Calculations on an O atom (neighbours Ga at 1.80 Å (which has 4 O), Ga at 1.91 Å (5 O), In at 2.18 Å (5 O); 1.93 Å from the defect) at an O vacancy (charge +2; the missing O was bonded to 1 In, 2 Ga and 1 Zn; nearest metals Ga at 2.1 Å, In at 2.2 Å, Ga at 2.3 Å, Zn at 2.4 Å and Ga at 3.6 Å) in a-InGaZnO<sub>4</sub> cooled at a rate of 270 × 10¹² K/s (1 eV broadening, energy scale calibrated to ZnO's measured peak) with LAK with a full core hole on r2SCAN geometries (remark: not checked against measurements; a learned potential made the glass) yield a X-ray absorption cross section at the single peak of the oxygen K edge of 1.13 Mb.